[r2SCAN+rVV10] monoclinic (P21/c) Hf0.5Zr0.5O2 with Ca on 3.12% of the cation sites, compensating vacancies on 1.56% of the O sites and uncompensated vacancies on 1.56% of the O sites, stress-free, one quasi-random Zr16Hf15CaO62 cell: mean Born effective charge on Ca atoms = 2.65 e, mean Born effective charge on Hf atoms = 5.17 e, mean Born effective charge on Zr atoms = 5.10 e, mean Born effective charge on O atoms = -2.61 e
[DFT-r2SCAN] CuAu-I ordered In0.5Ga0.5As in #115, Cu on the Ga site (Cu_Ga), total magnetic moment 1 μB for q = -1 and 0 μB for q = -2 (remark: one charge would lose its carrier to a band; such barriers missed their lab check, and real ones can be far lower): Marcus barrier for electron capture in charge state -1 = 0.08 eV, Marcus barrier for valence-band hole capture by the -2 charge state = 0.34 eV
[rev-vdW-DF2] clean Ta(110), ordered monolayer of the phosphonic acid C18H39O3P (R-PO(OH)2 → RPO3H* + ½ H2, R = octadecyl) (remark: not checked against measurements; a small difference, which magnifies errors): grafting energy per additional molecule between grafting densities of 4.35 and 5.21 nm⁻² (negative = favourable) = -4.4 eV
[ωB97M-V//ωB97X-D3(BJ)] the gas-phase dissociation MnCp(CO)2(NH3)⁺ → MnCp(CO)(NH3)⁺ + CO (remark: not checked against measurements; the double hybrid and the other functionals disagree; a ground state's spin is unsure): E_diss at 0 K = 0.59 eV
[DFT-HSE06] near-interface O interstitial at Al2O3 on Al0.25Ga0.75N(0001), 5.9 Å into the Al0.25Ga0.75N from interface 1, the Ga face, (0001), of Al0.25Ga0.75N against Al2O3, bonded to 1 Al + 3 Ga at charge +2, bonded to 1 Al + 2 Ga at charge -2 (remark: one site in one model): total spin magnetic moment (q = 0) = 0.00 Bohr magnetons, d(O–N), shortest bond of the O atom, q = 0 = 1.447 Å, net atomic charge on the O atom from IAO population analysis, charge state 0 = -0.52 e
[optB88-vdW//rev-vdW-DF2] AlH(CH3)2_ad → AlH(CH3)_ad + CH3_ad on F-precovered Al3Ti(110) (Al-term., 15.0 F_ad/nm²), simulation cell of 1.4 nm² in the surface plane (remark: this method puts whole depositions too far uphill; the surface itself rearranges; an adsorbed state may be short-lived; the layer rearranges into a lower form than its reference; the layer has a lower arrangement that the search missed; may include a further rebuilding of the surface): energy of reaction with all species adsorbed separately = -1.36 eV
[PBE0-D3(BJ)/SMD//B3LYP-D4] the aqueous cleavage of the Si-O bond of Si-OH at a corner of the cage Si4O6, whose other corners bear H (a cluster model of SiO2) by HF, 3 further explicit waters, etchant at 1 mol/L, associative path (remark: this method missed its lab check): Gibbs free energy of the product complex relative to the separated reactants at 25 °C = 33.1 kJ mol⁻¹
[r2SCAN+rVV10] hydroxylated (101) face of α-cristobalite SiO2 with 4.9 OH nm⁻² present as single silanols, band of the free O-H stretch of hydrogen-bonded OH2 bonded to Y (one mode per cell) at the reacting site before the step Y-O-H* + HfCl4 → Y-O-HfCl3* + HCl (earlier: YCp3 binds at O-H and loses Cp as CpH, then H2O replaces the grafted group's Cp with OH, releasing CpH (twice)), lateral cell size 1.6 nm² (remark: one OH had gained or lost an atom beforehand, which the equation doesn't show): average interatomic distance in the bonds that stretch = 0.963 Å
[r2SCAN-D4//ωB97X-D3(BJ)] protonolysis reaction SiHCl3(g) + CH3C(O)OH(g) → SiCl3OC(CH3)(O)(g) + H2(g) (remark: the same calculation in ωB97M-V missed its lab check on activation energies): enthalpic barrier at 298 K from infinitely separated reactants along the singlet reaction path = 59.9 kJ mol⁻¹
[HISS] P on Si's site near the interface of SiO2 on Si0.75Ge0.25(001) strained to Si, 1.1 Å into the amorphous SiO2 from interface 1, at a site bonded to 4 O, Fermi level at the VBM of Si0.75Ge0.25, against black P and Si (remark: one site in one model; not checked against measurements): defect formation energy E_f for q = +1 = 2.88 eV, defect formation energy E_f for q = 0 = 4.97 eV, defect formation energy E_f for q = -1 = 5.34 eV
[DD-PBE0] one F atom replacing one O atom in amorphous In-Ga-Zn oxide (In:Ga:Zn atomic ratio 3:2:1), O site originally coordinated by Ga (1.84 Å) and two In (2.08 and 2.11 Å) (remark: a learned potential made the glass; not checked against measurements; one site in one model): Fermi level, counted upwards from the conduction band minimum, at which the ion takes two electrons and parts into a neutral O vacancy and a distant ion (charge +1) = 0.34 eV
[DFT-r2SCAN] transgranular (lattice) diffusion of Re in fcc Rh (remark: this method missed its lab check; not relaxed in its magnetic state): migration barrier of the Re_Rh–V_Rh complex = 2.68 eV